First-principles data

Formula	Symmetry	Theory	Average electron effective mass [m0]
barium iron indium oxide (Ba2FeInO5)	Cmc2_1	r2SCAN+U	0.91
C2H6N2S	P-1	r2SCAN+rVV10	3.10
potassium lanthanum tantalum oxide (KLa2TaO6)	C2/m	r2SCAN	2.50
perovskite KCuF3	I4/mcm	r2SCAN	3.20